Simulation summary

1. Sc7InO12 [Pm]: r2SCAN mean separation ⟨d⟩ between scandium and its 7 closest neighbors 2.203 Å, mean separation ⟨d⟩ between indium and its 7 closest neighbors 2.273 Å